Computed values

[PET-OMAD-S (machine-learned potential)] Nb3Bi (Pm-3n): highest zone-centre vibration of the computed cell = 212.0 cm⁻¹
[HSE06+D3] H2AsPZrO6 (P3): highest zone-centre vibration of the computed cell = 2557 cm⁻¹
[MACE-MPA-0 (machine-learned potential)] Li2ZrGeN2O2 (Pmm2): highest zone-centre vibration of the computed cell = 570.6 cm⁻¹
[hybrid DFT (HSE06)] F3GaV (Pm-3m) (remark: doubtful: two programs disagree under PBEsol): highest zone-centre vibration of the computed cell = 527.1 cm⁻¹
[hybrid DFT (HSE06)] Al2As2Ga2PSb (P2): highest zone-centre vibration of the computed cell = 394.9 cm⁻¹, energy of mixing from Ga2Al2As3Sb and Ga2Al2P3Sb in the Cmm2 structure = 2.962 meV/atom
[r²SCAN+D3(BJ)] CaMgO4Sr2 (I-4m2): highest zone-centre vibration of the computed cell = 436.0 cm⁻¹
[PET-OMAD-S (machine-learned potential)] Ge4Hf3Ta4Ti (I4mm): highest zone-centre vibration of the computed cell = 245.7 cm⁻¹, energy of mixing from HfTaGe and TiTaGe in the P4/nmm structure = 6.844 meV/atom
[hybrid DFT (HSE06)] Ag6Al3GaSr2 (P-6m2): highest zone-centre vibration of the computed cell = 272.6 cm⁻¹, energy of mixing from SrAg3Ga2 and SrAg3Al2 in the P6/mmm structure = 1.325 meV/atom
[PET-OMat-S (machine-learned potential)] Al2Au3GaSe6 (C2/m): highest zone-centre vibration of the computed cell = 325.1 cm⁻¹
[hybrid DFT (HSE06)] SrCu2Te2 (Fmmm): highest zone-centre vibration of the computed cell = 145.3 cm⁻¹
[HSE06+D3] BeZnBr4 (I222): highest zone-centre vibration of the computed cell = 504.4 cm⁻¹
[DFT (PBEsol)] SrMgAlNbO6 (F-43m): highest zone-centre vibration of the computed cell = 886.3 cm⁻¹, median energy of the optical transitions = 7.766 eV
[DFT (r2SCAN)] Cl3GaI2Na4 (Cm): highest zone-centre vibration of the computed cell = 195.8 cm⁻¹, energy of mixing from Na4GaI5 and Na4GaCl5 in the C2/m structure = 29.54 meV/atom
[DFT (PBEsol)] BaMg2Sb2 (P-3m1): highest zone-centre vibration of the computed cell = 239.8 cm⁻¹
[PET-OMat-S (machine-learned potential)] VAu5 (Amm2): highest zone-centre vibration of the computed cell = 182.3 cm⁻¹
[DFT (r2SCAN)] K4SSe (R-3m): highest zone-centre vibration of the computed cell = 185.8 cm⁻¹